Task: estimate the DFT (LDA) result for Be₂Ge₂PAs₃ (space group C2, no. 5).
Answer: electron effective mass 0.32 m_e

Q: What does DFT-PBEsol give for Mg₆GeO₈ (space group Fm3̄m, no. 225) (-1.5% biaxial strain in the (001) plane)?
A: The lowest optical phonon at the zone centre (negative if imaginary) is 208.5 cm⁻¹, the mean lattice thermal conductivity at 300 K is 15.97 W/(m K), the lattice thermal conductivity across the c axis at 300 K is 16.57 W/(m K), the lattice thermal conductivity along the c axis at 300 K is 14.78 W/(m K) and the mean lattice thermal conductivity at 300 K with a single isotope of each element is 16.47 W/(m K).

Q: What does DFT-HSE06 give for Na2POF5 (space group Imm2)?
A: The lowest optical phonon at the zone centre (negative if imaginary) is -67.49 cm⁻¹.

Task: estimate the HSE06+D3 result for SiH₃I (space group Cmc2₁, no. 36) (at 4 GPa) (remark: without LO-TO splitting).
Answer: highest zone-center phonon 2334 cm-1

Q: What does TASK give for Sr₄ZnCdP₂As₂ (space group Pm, no. 6)?
A: The hole mass (harmonic mean over directions) is 0.287 m_e.

Task: estimate the DFT-r2SCAN result for Cs₃Li₂Cl₅ (space group Imm2, no. 44).
Answer: static dielectric constant 6.8

Q: What does DFT-r2SCAN give for WRuCoNi (space group Pmmm, no. 47) (+2% biaxial strain in the (001) plane)?
A: The longest distance from Ni to its first shell of neighbours is 2.639 Å and the strain normal to the (001) plane is -1.958 %.

Task: estimate the DFT-r2SCAN result for Sr₂SnSe₃ (space group P3̄m1, no. 164).
Answer: lowest optical phonon at the zone centre (negative if imaginary) 31.39 cm⁻¹